First-principles data

intermetallic TaFeNiPt (Pmmm) by r2SCAN with spin–orbit coupling → MAE/V 0.24 MJ/m³, MAE 0.082 meV per magnetic atom
intermetallic VRuRh (P3m1) by r2SCAN with spin–orbit coupling → MAE/V -0.031 MJ/m³, MAE -0.0078 meV per magnetic atom
MoMnGaC (P63mc) by r2SCAN with spin–orbit coupling → MAE/V -0.61 MJ/m³, MAE -0.19 meV per magnetic atom